- B3Ir2 (P6_3/mmc): PET-OMat-S (machine-learned potential) formation energy per atom -0.12 eV per atom
- MoRu2Cu (I4/mmm): MACE-MPA-0 (machine-learned potential) formation energy per atom 0.15 eV per atom
- AlCd2LiSe4 (I-42m): r²SCAN formation energy per atom -1.01 eV per atom
- Pb4S5Sr (Immm): GAM formation energy per atom -0.73 eV per atom
- Ru4AlGa3 (Im-3m): PET-OMAD-S (machine-learned potential) formation energy per atom -0.39 eV per atom
- AuC2Nb4Si (P-6m2): vdW-DF3-opt2 (remark: doubtful: it includes the strain energy of another functional's geometry) formation energy per atom -0.54 eV per atom
- PtAsTe (Pmn21): MACE-MPA-0 (machine-learned potential) formation energy per atom -0.40 eV per atom
- AgF2K (R-3m): r2SCAN+D4+SOC formation energy per atom -1.98 eV per atom